Simulation summary

[DFT (r2SCAN)] amorphous In-Ga oxide (In:Ga = 1:1), 11 O atoms (those within 4 Å of the defect) at an O vacancy holding one H (charge +1; as H on metal; the missing O was bonded to 1 In and 2 Ga; nearest metals Ga at 1.9 Å, Ga at 1.9 Å, In at 2.4 Å, In at 3.4 Å and Ga at 3.5 Å) (remark: not checked against measurements; a learned potential made the glass; without the cell's charged background, about 0.2 eV higher per unit of positive charge): initial-state contribution to the mean oxygen 1s binding-energy shift from the same atoms in the absence of the defect = 0.23 eV
[HSE06 on r2SCAN geometries] amorphous In-Ga-Zn oxide (In:Ga:Zn = 3:1:1), O atom (bonded to 3 In and 1 Ga; 3.96 Å from the defect) at an O vacancy holding one H (charge -1; as H on metal; the missing O was bonded to 2 In and 2 Zn; nearest metals Zn at 1.9 Å, In at 2.2 Å, In at 2.3 Å, Zn at 2.3 Å and Zn at 3.0 Å) (remark: such values missed their lab check; a learned potential made the glass; it may ionize in a larger cell; metals trap two of the electrons, and in HSE06 such forms are almost never as stable as charge +1): ¹⁷O quadrupolar coupling constant C_Q = 3.44 MHz
[r2SCAN+rVV10] pristine W(110), band of the W-O stretch of O bonded to Mo and three W (mixed with the Mo-O stretch of O bonded to Mo and three W; the highest in wavenumber of 3 such; one mode per cell) at the reacting site after the step MoO2Cl* → MoO2* + Cl* (earlier: MoO2Cl2 dissociates at its bond to Cl), supercell cross-section 1.1 nm² (remark: other bonds also changed, which the equation doesn't show; the product may have lower forms): average bond length for the stretching mode = 2.116 Å, k_∥ (Cartesian, interatomic, along the bond) = 8.3 eV/Å²
[optB86b-vdW on r2SCAN geometries] NbN (P-6m2), Pt migration by the vacancy mechanism, on Nb's site, paired with a vacancy of Nb (remark: not checked against measurements): E_b(solute–vacancy), with E_b > 0 for attraction = 0.92 eV